First-principles data

crystal & space group & case & theory & remark & result & measured \\
\hline
CuGa$_2$O$_6$P & No. 12 & - & HSE06 & - & calculated band gap 3.16 eV & - \\
BiO$_{16}$Sc$_3$Ti$_5$ & No. 12 & - & r2SCAN & - & shear modulus 51 GPa; Young's modulus 131 GPa & - \\
C$_4$GaTi$_8$ & No. 87 & - & r2SCAN & - & volume 13.3 Å³/atom & - \\
YbPtGaAl & Pnma & - & r2SCAN & - & volume 18.6 Å³/atom & - \\
CsGaSeTe & No. 15 & - & r2SCAN & - & energy of formation -1.05 eV/atom & - \\
CoHf$_3$Pt$_2$Sb$_2$Sn & No. 44 & neutral cobalt monovacancy ($\mathrm{V_{Co}}$) & r2SCAN & - & change of the net moment by a vacancy 0.00 μB & - \\
AgHgTh$_4$ & No. 97 & - & r2SCAN+rVV10 & - & net moment 0.00 μB/atom & - \\
Ge$_5$Pt$_{12}$(110) surface & No. 87 & - & r2SCAN & - & work function 5.04 eV & - \\
cubic scandium sesquioxide(111) surface & - & - & band alignment in G0W0 (on r2SCAN's bands) & - & ionisation energy by G0W0 7.92 eV; electron affinity by G0W0 at the most stable face 1.44 eV & - \\
GaInO$_3$ & No. 62 & substitutional tin on the indium site ($\mathrm{Sn_{In}}$) & a hydrogen-like model (on r2SCAN's band mass) & a hydrogen-like estimate & defect's donor level, below the conduction-band bottom 0.03 eV; defect's deepest level, from the nearer band edge 0.03 eV & - \\
Al$_2$MoTi$_3$ & No. 164 & - & r2SCAN & - & net moment 0.00 μB/atom & - \\
Co8Al7 & P4/m & - & r2SCAN & - & volume 11.4 Å³/atom & - \\
AcMo$_2$N$_9$W$_4$ & No. 8 & - & r2SCAN & - & volume 12.6 Å³/atom & - \\
B$_7$Sc$_2$W$_5$(111) surface & No. 63 & - & r2SCAN & - & surface energy 2.92 J/m2 & - \\
B$_{20}$Er$_3$Ho$_3$Ta$_4$ & No. 191 & - & LDA & - & density 10.66 g/cm³; energy above competing phases 2 meV/atom; states at Fermi level 0.15 per eV per atom & - \\
CaBe2Ge2-type As$_2$Ni$_2$Pr(100) surface & - & non-spin-polarized & r2SCAN & - & surface energy 1.05 J/m2 & - \\
AlPd$_2$(103) surface & No. 139 & - & r2SCAN & - & work function 4.78 eV & - \\
BCd$_{15}$Cu$_8$In$_7$MgS$_{32}$ & No. 1 & - & r2SCANh & - & volume 22.6 Å³/atom & - \\
CGe$_3$Nb$_5$(0001) surface & No. 193 & - & r2SCAN+rVV10 & - & surface energy 2.45 J/m2 & - \\
La$_5$O$_{12}$W$_2$ & No. 12 & - & r2SCAN+U+rVV10 & - & volume 15.2 Å³/atom & - \\
Al$_4$Co$_3$Ni$_2$Si$_2$ & No. 71 & - & r2SCAN & the magnetic order is undecided & net moment 0.00 μB/atom & - \\
Cd$_2$MgTe$_4$Zn & No. 121 & - & r2SCAN+rVV10 & - & energy of formation -0.64 eV/atom & - \\
In$_4$Mg$_3$(21$\bar{3}$0) surface & No. 148 & - & r2SCAN+rVV10 & - & surface energy 0.62 J/m2 & - \\
Pd$_7$Sc & No. 65 & - & r2SCAN & - & energy of formation -0.46 eV/atom & - \\
Mg$_2$Pb$_3$Se$_5$ & No. 166 & - & HSE06 & - & calculated least direct gap 1.17 eV; calculated band gap with spin-orbit coupling 0.51 eV & - \\
chalcopyrite ZnSnP2 & I-42d & - & HSEsol & - & net moment 0.00 μB/atom & - \\
Al$_3$As$_2$LiS$_2$(010) surface & No. 26 & against: water & band alignment (HSE06, as a correction to r2SCAN+rVV10) & - & margin for making hydrogen at pH 7 by HSE06 1.39 eV; margin for making oxygen at pH 7 by HSE06 0.00 eV; limiting margin for splitting neutral water by HSE06 at the most stable face 0.00 eV & - \\
MgTe (magnesium telluride) & No. 216 & - & HSEsol & - & net moment 0.00 μB/atom & - \\
AuI (aurous iodide) & No. 63 & - & rev-vdW-DF2 & - & energy of formation 0.15 eV/atom & AuI (P42/ncm): formation enthalpy 0.2 kcal/mol (298 K) \\
Fe$_3$Pt & No. 123 & - & r2SCAN & - & calculated band gap 0.00 eV & - \\
Ga$_3$InSe$_5$ & No. 1 & start: r²SCAN & G0W0 from r2SCAN & - & least direct gap by G0W0 from r2SCAN 3.20 eV; excess of the least direct gap over the band gap by G0W0 from r2SCAN 0.07 eV & - \\
CsF$_6$In$_2$K & No. 7 & - & r2SCAN+rVV10 & - & calculated band gap 4.04 eV & - \\